Calculated properties

Zn2HfSnO6 (R3) | PBE (remark: doubtful) | m$_h$* (harmonic average over directions) 3.091 m_e